Simulation summary

BaCoS2O8 (C2/m), neutral Co self-interstitial, 36-atom supercell / vdW-DF2 / cell spin magnetic moment 10 Bohr magnetons / maximum site-projected spin moment 2.370 Bohr magnetons
Mo3N2 (10-11) (R-3m), thickness t = 7.3 Å / DFT (r2SCAN) / density of states within about 0.2 eV of the Fermi energy 0.505 states/eV per atom
Ir2PdZn4 (I4/mmm), Ag substituting for Pd, substituted fraction x = 1/4 / HISS / density of states within about 0.4 eV of the Fermi energy 0.174 states/eV per atom
Ca2VO4, slab model of the (010) surface, film thickness ~14 Å, plane indexed on the ordered lattice / hybrid DFT (HSE06) / electron affinity (EA) 1.21 eV
6R-TaS2 (R3m), Au substituting for Ta (site 1 of 2), 1 in 8 / rVV10 / density of states within about 0.4 eV of the Fermi energy 0.556 states/eV per atom
Ti4VGe3 (I4/mcm) / DFT (r2SCAN) / volume 15.4 Å³ per atom
La6BiSb3Te2 (P-1), K substituting for La (next to 1 Bi, 3 Sb and 2 Te), 1 in 18 / MACE-MPA-0 (machine-learned potential) / energy of substitution 1.58 eV
Ba4PoI4 (C2/m), S substituting for I (5-fold site), substituted fraction x = 1/12 / PET-MAD-S 1.6 (machine-learned potential) / energy of substitution -1.50 eV
SrAg5 (F-43m), Na substituting for Sr, substituted fraction x = 1/4 / r2SCAN-L / density of states within about 0.4 eV of the Fermi energy 0.343 states/eV per atom
Zr3TaMn8 (Cm) / hybrid DFT (HSE06) / density of states within about 0.4 eV of the Fermi energy 0.375 states/eV per atom / near-EF spin polarization -5.56 % / maximum site-projected spin moment 3.331 Bohr magnetons
Sc2SiS (R-3m) / PET-OMat-S (machine-learned potential) / bulk modulus B 79 GPa
Hf3Ni2Ge3 (Cmcm), Zr substituting for Hf (9-fold site), doped with 16.7% zirconium / DFT (r2SCAN) / a-axis lattice constant 3.896 Å / b 9.937 Å / cell length c 13.19 Å / average bond length at the dopant site (9 nearest neighbors) 2.887 Å / change in cell volume per atom 0.527 %